Calculated properties

Compound & System & Method & Remark & Reaction energy of the ligand's uptake [eV] \\
\hline
α-AlF3(01-12) at its fivefold site & reaction Al* + F* + SiCl4(g) → AlCl* + SiFCl3(g) at a top Al atom (originally bonded to 5 F), 1.92 nm² cell & ωB97M-V//r²SCAN+rVV10 & not checked against measurements; a state may be metastable & 0.44 \\